Calculated properties

CsCl-type CaHg (Pm-3m) / RPBE / volume 28.8 Å³ per atom
Hf1 Mo2 N3 (P6$_3$/mmc, No. 194) / r²SCAN / volume 10.6 Å³ per atom